Simulation summary

BaAu2VSe4 in I222, (001) surface, 8.3 Å film by BEEF-vdW => electronic DOS in a window of about ±0.2 eV centered on the Fermi energy 0.357 states/eV per atom, spin polarization near E_F 100 %, maximum spin magnetic moment on a single atom 1.122 Bohr magnetons
Nb5VW4 in P4/mmm, (101) surface, 12.5 Å film by HSE06 hybrid DFT => electronic DOS in a window of about ±0.2 eV centered on the Fermi energy 0.720 states/eV per atom
platinum silicide (PtSi) in I4/mcm, #140, (110)-oriented surface, slab thickness = 11.6 Å by AM05 => electronic DOS in a window of about ±0.2 eV centered on the Fermi energy 0.240 states/eV per atom
La5Cu4Zn in P4/mmm, (101) surface, 14.1 Å film by r2SCAN+rVV10 => electronic DOS in a window of about ±0.2 eV centered on the Fermi energy 0.790 states/eV per atom
(010) La5FeAg2 surface in Pbam, #55, slab thickness = 12.2 Å by HISS+SOC => electronic DOS in a window of about ±0.2 eV centered on the Fermi energy 0.727 states/eV per atom
Co2AlGe2, (0001) slab, around 9 Å in thickness, indices relative to the ordered structure's axes by DFT (PBEsol) => electronic DOS in a window of about ±0.2 eV centered on the Fermi energy 0.433 states/eV per atom
CrCo5 in Cm, #8 by vdW-DF2 (remark: doubtful) => electronic DOS in a window of about ±0.2 eV centered on the Fermi energy 1.267 states/eV per atom, spin polarization near E_F -6.61 %, maximum spin magnetic moment on a single atom 1.061 Bohr magnetons
RhNi3 in Pm-3m, (111) surface, 8.2 Å film by r2SCAN+rVV10 (remark: doubtful) => electronic DOS in a window of about ±0.2 eV centered on the Fermi energy 1.095 states/eV per atom, local orbital moment on the most magnetic species 0.062 Bohr magnetons
Ta4Nb4Mo, (110) slab, ca. 14 Å thick, in the ordered crystal's own setting, outermost Nb sites occupied by Ti by r2SCAN meta-GGA => electronic DOS in a window of about ±0.2 eV centered on the Fermi energy 1.077 states/eV per atom, spin polarization near E_F 11.09 %, maximum spin magnetic moment on a single atom 1.326 Bohr magnetons
(11-20) BaSr2Cu surface in R-3m, #166, slab thickness = 4.3 Å by r2SCAN+SOC => electronic DOS in a window of about ±0.2 eV centered on the Fermi energy 1.428 states/eV per atom
NbPt6Ni2 in C2/m, #12 by HSE06 hybrid DFT => electronic DOS in a window of about ±0.2 eV centered on the Fermi energy 0.628 states/eV per atom
BaCa2Sn in Cmcm, (001) surface, 9.0 Å film by r2SCAN+SOC => electronic DOS in a window of about ±0.2 eV centered on the Fermi energy 1.140 states/eV per atom
Ca3Cu2O4Br2 in I4/mmm, #139, two-dimensional (2D) nanosheet, layer number N = 1 by DFT-LDA => electronic DOS in a window of about ±0.2 eV centered on the Fermi energy 0.146 states/eV per atom
ZrCuGa in P-6m2, (11-20) surface, 10.4 Å film by HISS => electronic DOS in a window of about ±0.2 eV centered on the Fermi energy 0.365 states/eV per atom
(001) Hf2Zn3 surface in Cmcm, #63, slab thickness = 4.2 Å by HISS => electronic DOS in a window of about ±0.2 eV centered on the Fermi energy 0.964 states/eV per atom
Fe2Co2PtNi in P-3m1 by BEEF-vdW => electronic DOS in a window of about ±0.2 eV centered on the Fermi energy 0.539 states/eV per atom, spin polarization near E_F -52.85 %, maximum spin magnetic moment on a single atom 2.740 Bohr magnetons
Nb2CuC MAX phase by DFT (PBEsol) => electronic DOS in a window of about ±0.2 eV centered on the Fermi energy 0.718 states/eV per atom, G_VRH 52.30 GPa, modulus of elasticity (Hill average) 143.8 GPa, elastic stiffness constant C11 311.1 GPa, elastic stiffness constant C12 169.0 GPa, elastic stiffness constant C13 129.1 GPa
TaSe2 in Cmce, sheet, 2 layers by rev-vdW-DF2 => electronic DOS in a window of about ±0.2 eV centered on the Fermi energy 0.850 states/eV per atom
LaSc2In3 in P4/mmm by DFT (PBEsol) => electronic DOS in a window of about ±0.2 eV centered on the Fermi energy 0.639 states/eV per atom, G_VRH 27.26 GPa, modulus of elasticity (Hill average) 71.76 GPa, elastic stiffness constant C11 72.59 GPa, elastic stiffness constant C12 60.45 GPa, elastic stiffness constant C13 57.77 GPa
(11-20) VGaO2 surface in R-3m, #166, slab thickness = 8.3 Å by r2SCAN meta-GGA => electronic DOS in a window of about ±0.2 eV centered on the Fermi energy 0.306 states/eV per atom
HfTiNi2 in P21/m, (010) surface, 4.0 Å film by MS1 => electronic DOS in a window of about ±0.2 eV centered on the Fermi energy 0.959 states/eV per atom
(100) BaSr2Pd2 surface in Cmc21, #36, slab thickness = 4.5 Å by r2SCAN meta-GGA => electronic DOS in a window of about ±0.2 eV centered on the Fermi energy 0.759 states/eV per atom
(110) BaAu2InSn surface in P4/nmm, #129, slab thickness = 4.9 Å by HSE06 hybrid DFT => electronic DOS in a window of about ±0.2 eV centered on the Fermi energy 0.484 states/eV per atom
(110) CoAg3Zn4 surface in P4/mmm, #123, slab thickness = 8.0 Å by DFT (PBEsol) => electronic DOS in a window of about ±0.2 eV centered on the Fermi energy 0.576 states/eV per atom, maximum spin magnetic moment on a single atom 1.107 Bohr magnetons
(100) LuCuCoP2 surface in I-4m2, #119, slab thickness = 5.6 Å by r2SCAN meta-GGA => electronic DOS in a window of about ±0.2 eV centered on the Fermi energy 0.605 states/eV per atom
(001) Ba2VO4 surface in I4/mmm, #139, slab thickness = 6.6 Å by DFT-LDA => electronic DOS in a window of about ±0.2 eV centered on the Fermi energy 0.441 states/eV per atom, spin polarization near E_F 81.74 %, maximum spin magnetic moment on a single atom 0.617 Bohr magnetons
Y4HfN5 in I4/m, (110) surface, 10.7 Å film by r2SCAN+SOC => electronic DOS in a window of about ±0.2 eV centered on the Fermi energy 0.259 states/eV per atom
(100) CuGaAl surface in P4/nmm, #129, slab thickness = 10.2 Å by HSE06 hybrid DFT (remark: doubtful) => electronic DOS in a window of about ±0.2 eV centered on the Fermi energy 0.235 states/eV per atom
Fe5Sn in C2/m, #12 by DFT (PBEsol) => electronic DOS in a window of about ±0.2 eV centered on the Fermi energy 0.702 states/eV per atom, spin polarization near E_F -16.42 %, G_VRH 75.44 GPa, modulus of elasticity (Hill average) 197.6 GPa, maximum spin magnetic moment on a single atom 2.439 Bohr magnetons, ν_H 0.310
HfNbCSn in P-3m1, (11-20) surface, 8.2 Å film by r2SCAN+SOC => electronic DOS in a window of about ±0.2 eV centered on the Fermi energy 0.515 states/eV per atom
Ba2CoN2 in I4/mmm by DFT-LDA => electronic DOS in a window of about ±0.2 eV centered on the Fermi energy 0.640 states/eV per atom, spin polarization near E_F 82.49 %, maximum spin magnetic moment on a single atom 0.693 Bohr magnetons, MAE per atom (> 0 for easy axis) 0.013 meV per atom, MAE per unit volume (positive for easy-axis anisotropy) 0.103 MJ/m³, local orbital moment on the most magnetic species -0.005 Bohr magnetons
(101) RhPt4Al5 surface in P4/m, #83, slab thickness = 5.6 Å by HISS => electronic DOS in a window of about ±0.2 eV centered on the Fermi energy 0.292 states/eV per atom